{"formula": "monoclinic ordered Sc0.8In0.2N", "sg": "C2/m", "case": "uniaxial [100] strain of -1%", "xc": "PBE", "strain-induced change in total energy [meV atom⁻¹]": 1.279, "uniaxial normal stress (compression negative) [GPa]": -3.461}
{"formula": "trigonal ordered Si0.25Ge0.75", "sg": "P3m1", "case": "ε_biax = +1% in the (0001) plane", "xc": "Tersoff (force field)", "strain-induced change in total energy [meV atom⁻¹]": 2.587, "average in-plane stress (tensile positive) [GPa]": 1.861}